First-principles data

## hafnium gallium phosphide Hf2GaP (Cmcm, No. 63)
r2SCAN results
calculated band gap: 0.0 eV

## Ba5Sb2OTe (P4/mmm)
HSE06 results
calculated band gap: 1.1 eV

## Br2ICl (C2/m)
HSE06+D3(BJ) results
remark: doubtful: it relaxed to a cell whose proportions differ from the given one's by over 8%
calculated band gap: 2.1 eV

## Heusler ZrPd2Al (Fm-3m), +3% biaxial strain in the (001) plane
WC results
calculated band gap: 0.0 eV
measured: unstrained ZrPd2Al (Heusler, Fm-3m): band gap 0 eV (a metal, no gap)

## AlTaO4 (aluminum tantalate) (Cmmm, No. 65)
HISS results
calculated band gap: 4.4 eV

## InAl2AsSb2 (P3m1, No. 156)
PBE0 results
calculated band gap: 1.0 eV

## LaCuNiGe2 (I-4m2), on the lattice of LaCuAuGe2
r2SCAN results
calculated band gap: 0.0 eV

## Mn-Ir compound MnIr3 (P4/mmm, No. 123), biaxially strained by +0.75% in the (110) plane
WC results
remark: not the ground state
calculated band gap: 0.0 eV

## aluminum tin telluride AlSnTe3 (P-31m, No. 162), +2% (0001) biaxial strain, out-of-plane dimension fixed
HSE06 results
calculated band gap: 0.8 eV

## Cs6Au4BrCl (I4/mmm)
HSE06 results
calculated band gap: 2.0 eV

## CsRbLi2Zn2O4 (C222, No. 21), under uniaxial strain of +1% in the [001] direction
r²SCAN+D3(BJ)-ATM results
calculated band gap: 3.0 eV

## Y-Li-Sn compound Y2LiSn (P4/mmm, No. 123)
HSE06 results
calculated band gap: 0.0 eV